At the optB88-vdW//rev-vdW-DF2 level, adsorbed CH3O on Al/Cu-terminated η2-CuAl(001), axes b < c < a (surface cell area 1.23 nm²) (remark: not checked against measurements; the surface itself rearranges) shows a mean formation energy per adsorbate at 4.1 per nm², referenced to CH4(g), H2O(g) and H2(g) of -0.56 eV and a mean formation energy per adsorbate at 5.7 per nm², referenced to CH4(g), H2O(g) and H2(g) of -0.51 eV.
At the rev-vdW-DF2 level, an adlayer of acac on Al-terminated Ni2Al3(10-11) (1.93 nm² cell, acac: acetylacetonate) (remark: not checked against measurements) shows a mean formation energy per adsorbate at 3.6 per nm², referenced to CH4(g), H2O(g) and H2(g) of 2.72 eV.
According to optB88-vdW//rev-vdW-DF2, adsorbed layer of Cl atoms on Rh(100) (surface cell area 1.16 nm²) has a ΔEf per adsorbate at 0.9 nm^-2 vs. Cl2(g), mean of -2.39 eV, a ΔEf per adsorbate at 3.4 nm^-2 vs. Cl2(g), mean of -2.35 eV, a ΔEf per adsorbate at 5.2 nm^-2 vs. Cl2(g), mean of -2.26 eV, a ΔEf per adsorbate at 6.9 nm^-2 vs. Cl2(g), mean of -2.17 eV, a ΔEf per adsorbate at 7.7 nm^-2 vs. Cl2(g), mean of -2.05 eV and a ΔEf per adsorbate at 8.6 nm^-2 vs. Cl2(g), mean of -1.94 eV.
According to rev-vdW-DF2, an adlayer of SiH on Ir(100) (1.19 nm² cell) has an E_f per adsorbate at 10.9 nm⁻² (average, referenced to SiH4(g) and H2(g)) of -2.39 eV, an E_f per adsorbate at 11.8 nm⁻² (average, referenced to SiH4(g) and H2(g)) of -2.24 eV and an E_f per adsorbate at 13.4 nm⁻² (average, referenced to SiH4(g) and H2(g)) of -1.96 eV.